First-principles data

trigonal NaLiGeF6 (P312) | DFT (r2SCAN) (remark: without LO-TO splitting) | top optical phonon 616 cm-1
trigonal CoAuCu (P3m1), +1% (11-20) biaxial strain | DFT (r2SCAN) (remark: without LO-TO splitting) | top optical phonon 230 cm-1
orthorhombic Ca3SiO (Imma) | PET-MAD-S 1.6 (machine-learned potential) (remark: without LO-TO splitting) | top optical phonon 397 cm-1
tetragonal WRuCo2 (I-4m2) | HSE12s (remark: doubtful; without LO-TO splitting) | top optical phonon 283 cm-1